Calculated properties

| compound | symmetry | case | functional | remark | result |
|---|---|---|---|---|---|
| gas-phase ion-pair dissociation e⁻ + BHI₂ → BHI⁺ + I⁻ + e⁻ | - | - | r2SCAN-D4//ωB97X-D3(BJ) | not checked against measurements | thermochemical threshold energy at 0 K 7.90 eV |
| tantalum disilicide | P6₂22, no. 180 | vacancy-mediated migration of Mo, replacing tantalum, with a tantalum-site vacancy as its partner | RPBE on r2SCAN geometries | not checked against measurements | solute-vacancy binding energy (positive if they attract) 0.16 eV |